At the HSE03 level, the (010) surface of In3PSb2 (Imm2) (20.1 Å film) shows a VBM depth below vacuum of 4.80 eV.

At the r2SCAN+rVV10 level, the (001) surface of rock-salt VC (Fm-3m) (22.6 Å film) shows an E_vac − EF of 4.33 eV. In experiments on VC (Fm-3m), the work function is 3.85 eV (298 K).

According to HSE06@PBE, KSb (P21/c) has a calculated min. direct gap of 1.058 eV. As measured, it has a band gap of 0.9 eV.

According to HSE06@PBE, the (11-20) surface of Cd2ZnTe3 (P3m1) (6.9 Å film) has an electron affinity (EA) of 3.56 eV.

At the DFT-r2SCAN level, the V4GaS8 (001) surface (F-43m) (9.7 Å thick film) shows a magnetic moment of 0.38 μ_B/atom.

According to DFT-PBE, the ordered Hg0.5Zn0.5S (11-20) surface (P3m1) (3.9 Å thick film) has a VBM depth below vacuum of 6.07 eV.

According to DFT-PBEsol, the (11-20) surface of CaSrF4 (R-3m) (5.9 Å film) has a VBM depth below vacuum of 6.35 eV.

According to DFT-r2SCAN, ordered PtGe0.125Si0.875 (Pm) has an average volume per atom of 15.3 Å³ per atom.

According to DFT-PBE, TiIrSi2 (Pmc21) has an a of 3.862 angstrom, a b lattice parameter of 4.677 angstrom, a c-axis lattice parameter of 6.365 angstrom, a ρ_calc of 8.557 g/cm^3, a mean nearest-neighbor separation of 2.411 angstrom and a closest atom–atom distance of 2.406 angstrom.

At the DFT-r2SCAN level, a neutral silicon-on-germanium antisite defect in ordered Ge0.125Si0.875 (R3) (32-atom simulation cell, Ge-rich chemical potentials) (remark: doubtful: it includes the strain energy of another functional's geometry) shows a formation enthalpy of -0.27 eV.

According to DFT-PBEsol, substitutional carbon on the nitrogen site (site 2 of 2) in δ-MoN (P63mc) (1-in-16 replacement) has an a of 5.687 angstrom, a c-axis lattice parameter of 5.630 angstrom, an average distance from the dopant site to its 6 nearest neighbors of 2.149 angstrom and a volume change per atom of 0.203 %.

At the MACE-MPA-0 (machine-learned potential) level, C substituting for Ge in wurtzite SiGe (P63mc) (1 in 24) shows a substitutional energy of 1.71 eV.